DFT results

Ba₂CdAs₂ (barium cadmium arsenide) (Pmmn, #59), neutral point defect v_Cd by r2SCAN => change of the net moment by a vacancy 0.00 μB
LiVMoO₆ (lithium vanadium molybdenum oxide) (P-1, #2), (11-1) surface plane by r2SCAN => surface energy 0.42 J/m2
Sr-Co-Al compound SrCo₂Al₉ (P6/mmm, #191), (30-31) surface plane, spin-paired calculation by r2SCAN => surface energy 1.47 J/m2
N₄OSr₈ (F-43m, #216), (100) surface plane by r²SCAN+rVV10 => work function 2.74 eV
Mg-Ni compound Mg₃Ni₂ (P4₂/mnm, #136), (111) surface plane, spin-paired calculation by r2SCAN => work function 3.69 eV
delafossite CuGaO2 (R-3m) by the study of doping limits (r²SCAN, against HSE06's band edges) => n-type doping limit below the conduction-band bottom 0.64 eV, p-type doping limit above the valence-band top -0.70 eV
Ba₄Ir₆O₁₉ (barium iridium oxide) (I23, #197) by r2SCAN => density 7.94 g/cm³, energy above competing phases -9 meV/atom, cohesive energy 5.19 eV/atom
Mg₂RuCl₆ (magnesium ruthenium chloride) (C2/m, #12) by r²SCAN+rVV10 => density 3.17 g/cm³, energy above competing phases 41 meV/atom, cohesive energy 3.69 eV/atom
GeO₅Tm₂ (P2₁/c, #14), (100) surface plane by the study of adsorption in HSE06+D4 (starting from r²SCAN's structures) => adsorption energy of OH by HSE06+D4 2.13 eV
mercury ferrite (Fd-3m, #227) by r²SCAN+rVV10 => largest atomic moment 3.88 μB, magnetisation 0.00 T, lead of parallel spins over the best other order -75 meV per magnetic atom
NbMn (Pm-3m), (210) surface, no spin by r2SCAN => surface energy 3.24 J/m2
SnGe2Si2 (C2) by r²SCAN+rVV10 => volume 23.5 Å³/atom
TlCo3S5 (C2/m) by r2SCAN => shear modulus 39 GPa, Young's modulus 100 GPa
FeGaO3 (C2/m) by HSE06 => energy of formation -1.84 eV/atom
Hf4WC5 (P63/mmc), (10-12) surface by r2SCAN => work function 3.61 eV
NiTi₂S₄ (nickel titanium sulfide) (P2/m, #10), (001) surface plane, slab: large by r2SCAN => adsorption energy of H by r2SCAN -0.12 eV, adsorption energy of OH by r2SCAN -0.77 eV, adsorption energy of H less that of OH by r2SCAN 0.65 eV